## monoclinic TiTaGe2Si2 [C2, no. 5]
r2SCAN meta-GGA results
shortest interatomic distance: 2.547 angstrom

## FeMoSi2 [P21]
DFT (PBEsol) results
shortest interatomic distance: 2.256 angstrom

## TiGeSi [C2/c]
DFT-LDA results
shortest interatomic distance: 2.538 angstrom

## monoclinic ScInO3 [C2/m, no. 12]
DFT (PBE) results
shortest interatomic distance: 2.013 angstrom

## CaMgH4 [P21/m]
DFT (PBE) results
shortest interatomic distance: 1.908 angstrom

## monoclinic W6C5 [C2/m, no. 12]
DFT (PBEsol) results
shortest interatomic distance: 2.119 angstrom

## monoclinic ZrHfO4 [P2/c, no. 13]
DFT (PBEsol) results
shortest interatomic distance: 2.048 angstrom

## YSc5N6 [C2/m]
DFT-LDA results
shortest interatomic distance: 2.183 angstrom

## thortveitite-type Mg2As2O7
DFT (PBEsol) results
shortest interatomic distance: 1.683 angstrom

## monoclinic PtPdTe4 [P2_1/c, no. 14]
DFT (PBEsol) results
shortest interatomic distance: 2.700 angstrom

## monoclinic SnSi3CGe3 [Cm, no. 8]
DFT (PBEsol) results
shortest interatomic distance: 1.899 angstrom

## monoclinic CoNiSi4 [C2/m, no. 12]
DFT (PBEsol) results
shortest interatomic distance: 2.277 angstrom